Computed values

At the PBEsol with a finer k-mesh on r2SCAN+rVV10 geometries level, a shorted capacitor of polar (Pca21) Hf0.5Zr0.5O2 (001) between Mo(110) electrodes (8 cation planes thick, ordered alloy, bcc Mo strained to fit the film, abrupt single-domain model, polarization counted from cubic fluorite, polarized from bottom to top, with one added H atom between cation planes 3 and 4 from the bottom, one per 79 Å², neutral cell) (remark: not checked against measurements) shows a raw formation energy of an added H atom with respect to H₂ at 0 K of 1.00 eV.